Computed values

| formula | space group | system | method | remark | result |
|---|---|---|---|---|---|
| amorphous In-Zn-O with In:Zn = 1:5 | - | Zn atom (bonded to 4 O; 3.50 Å from the defect) at an O vacancy holding two H (charge +2; as one H on metal and a hydroxyl; the missing O was bonded to 2 In and 2 Zn; nearest metals Zn at 1.8 Å, In at 2.4 Å, In at 2.4 Å, Zn at 2.8 Å and Zn at 3.6 Å) | r²SCAN | not checked against measurements; a learned potential made the glass; without the cell's charged background, about 0.2 eV higher per unit of positive charge; with the core hole its sign may differ | initial-state Zn 1s binding-energy shift (relative to its element's mean in the defect-free film) -0.08 eV; initial-state Zn 1s binding-energy shift (relative to the same atom without the defect) 0.07 eV |
| CH3CH(CH3)OH* → CH3C(CH3)OH* + H* on Ru(0001) precovered with 1.3 dmpd nm⁻² | - | 1.59 nm² cell, dmpd: 2,4-dimethylpentadienyl | r2SCAN+rVV10//rev-vdW-DF2 | the same calculation in rev-vdW-DF2 missed its lab check on clean surfaces' barriers; the clean surface's cell may differ in width | energy of the transition state less that on the clean surface, both relative to the gas 0.18 eV |
| transition state of the gas-phase protolysis Rh(hfac)(CO)2 + (CH3)2NNH2 → Rh(CH3N(CH3)NH)(CO)2 + Hhfac | - | singlet path, step 1 of 2; Hhfac: hexafluoroacetylacetone (enol), hfac: hexafluoroacetylacetonate | ωB97X-D3(BJ) | - | Rh-O distance (bond that the reaction breaks) 2.51 Å; Rh-O Mayer bond order (bond that the reaction breaks) 0.21; H-N distance (bond that the reaction breaks) 1.02 Å; H-N Mayer bond order (bond that the reaction breaks) 0.92; Rh-N distance (bond that the reaction forms) 2.09 Å; Rh-N Mayer bond order (bond that the reaction forms) 0.59 |
| clean m-HfO2(-111) | - | Hf atom (bonded to 4 I, and to 2 O of the surface) of intact adsorbed HfI4, adsorption density 0.76 nm⁻² | HSE06 ΔSCF on r2SCAN+rVV10 geometries | its lab check passed, but had no case like this; less sure for a transition metal in a compound | core-level Hf 4f7/2 binding-energy shift (relative to the substrate's own line) 0.38 eV |
| reaction AlH3Cl* + Cu* → AlH2Cl* + CuH* on Al/Cu-terminated θ-CuAl2(101) | - | - | rev-vdW-DF2 | this method missed its lab check; the saddle is only one stage's, and another may be higher; DFT didn't follow the whole path | activation barrier from the separately adsorbed reactants 0.28 eV |
| α-cristobalite SiO2(101) slab bearing 4.9 single silanols (≡Si-OH) per square nanometer of surface | - | band of the Si-O stretch of OH bonded to Si and Zr (one mode per cell) at the reacting site before the step Zr-O-H* + Hf(NMe2)4 → Zr-O-Hf(NMe2)3* + HNMe2 (earlier: ZrCl4 binds at O-H and loses Cl as HCl, then H2O replaces the grafted group's Cl with OH, releasing HCl (three times)), in-plane cell area of 1.6 nm² | GGA-PBEsol | such values missed their lab check in r2SCAN+rVV10 | harmonic wavenumber 831 cm-1 |
| adsorbed Pd cluster of size n = 2 on Ti(0001) | - | lowest-energy structure found, unreacted with the surface | RPBE | the same calculation in r2SCAN+rVV10 missed its lab check; the slab's magnetism may be an artefact; this method wrongly makes the bulk metal magnetic | energy per atom relative to the bulk metal -1.17 eV |
| bare Au(111) substrate | - | ordered monolayer of the phosphonic acid C6H2F5O3P (R-PO(OH)2 → RPO3H* + ½ H2, R = pentafluorophenyl) | optB88-vdW on rev-vdW-DF2 geometries | this kind of calculation missed its lab check; without the herringbone reconstruction | packing density with the lowest energy per molecule (out of 2.75, 3.43 and 3.92) 3.92 molecules/nm² |
| body-centered cubic Ta | - | zirconium–vacancy pair moving on the tantalum sublattice, path: the lowest for long-range travel | r²SCAN | the same calculation in PBEsol missed its lab check | migration volume (positive if pressure raises the barrier) 0.6 Å³; slope of the migration barrier with tensile biaxial strain in the (110) plane (minimum over orientations) -20 meV/%; slope of the migration barrier with tensile biaxial strain in the (110) plane (maximum over orientations) 27 meV/%; slope of the migration barrier with tensile strain under uniaxial stress along [100] (minimum over orientations) -9 meV/%; slope of the migration barrier with tensile strain under uniaxial stress along [100] (maximum over orientations) 12 meV/% |
| an O vacancy in amorphous InGaZnO4 (cooled at 270 K/ps) | - | 168-atom sample no. 5 | HISS + transition-state theory with r2SCAN prefactors | a learned potential made the glass; not checked against measurements; corrected for the glass's own relaxation; a lower path may be missing | log10 of the defect's diffusivity in cm²/s (at 100 °C, Fermi level at the conduction band minimum, with trapping at charge 0) -29.7; log10 of the defect's diffusivity in cm²/s (at 200 °C, Fermi level at the conduction band minimum, with trapping at charge 0) -23.9 |
| Si(100)-(2×1)-H phase with all dimers doubly occupied as H–Si–Si–H | - | band of the symmetric C-H stretch of CH3 bonded to C (mixed with the antisymmetric C-H stretch of CH3 bonded to O; 2 modes per cell) at the reacting site after the step Si-H* + Hf(MeCp)2Me(OMe) → Si-Hf(MeCp)2(OMe)* + CH4, in-plane cell area of 1.2 nm² | GGA-PBEsol | not checked against measurements; the product may have lower forms; rough, from few k-points | infrared intensity (per cell, summed over both in-plane directions) 24 km/mol |
| clean monoclinic ZrO2(-111) | - | ordered monolayer of the sulfonic acid C10H5F17O3S (R-SO3H → RSO3* + H*, R = 1H,1H,2H,2H-perfluorodecyl, H* on a surface anion), grafting density 2.25 molecules/nm², 1 per simulation cell | BEEF-vdW on rev-vdW-DF2 geometries | not checked against measurements | reaction energy per molecule (from the uncoated surface and the gas, negative if favourable) -3.29 eV |
| c-BN | - | silicon-vacancy pair (SiB–VB), charge 0, spin 1, about Cs symmetry, nucleus: Si with 4 N at 1.62 to 1.72 Å, part of the defect, 4.0 Å from the atom with the most spin | r2SCAN on HSE06 geometries | - | net spin on the atom (in its Voronoi cell) 0.004 electrons |
| amorphous In-Ga-O with In:Ga = 1:2 | - | Ga atom (bonded to 5 O; 3.61 Å from the defect) at an O vacancy (charge 0; the missing O was bonded to 2 In and 1 Ga; nearest metals In at 1.8 Å, Ga at 1.8 Å, In at 2.5 Å, Ga at 3.6 Å and Ga at 3.6 Å) | r²SCAN | such values missed their lab check; a learned potential made the glass | quadrupole coupling C_Q of ⁷¹Ga 6.2 MHz; field-gradient asymmetry η 0.77 |
| MoP | P-6m2 | niobium diffusion via vacancies, substitutional on the Mo site, paired with V_Mo | PBEsol on r2SCAN geometries | not checked against measurements; a structure wasn't relaxed in its final electronic state | solute-vacancy binding energy (positive if they attract) 0.01 eV |
| SiO2/Si0.75Ge0.25(001) system with the in-plane lattice parameter fixed to that of Si | - | Si atom (bonded to 3 Si at 2.32 to 2.37 Å and 1 Ge at 2.41 Å; 3.9 Å from the defect's centre; 6.3 Å into the Si0.75Ge0.25 from the interface) at a Ge vacancy (charge -2; 6.3 Å into the Si0.75Ge0.25 from the interface) in a stack | PBEsol ΔSCF on HSE06 geometries | atoms' shifts narrowly missed their lab check; one small model of the interface; the alloy is an ordered stand-in; the frozen core made Si's shifts 12% too large in test molecules | core-level Si 2p binding-energy shift (relative to the mean line inside the Si0.75Ge0.25 without the defect) -0.72 eV; initial-state part of the Si 2p shift (relative to the mean line inside the Si0.75Ge0.25 without the defect) -0.71 eV; final-state (screening) part of the Si 2p shift (relative to the mean line inside the Si0.75Ge0.25 without the defect) -0.01 eV |